Calculated properties

(11-20)-oriented NiSc7Br12 surface (R-3, no. 148), terminated by Br over Br, Br and Sc by r2SCAN+rVV10 => tensile surface stress averaged over directions 0.0 N/m
(100)-oriented beta-selenium dioxide surface, terminated by half a layer of SeO over O by r2SCAN+rVV10 => tensile surface stress averaged over directions -0.4 N/m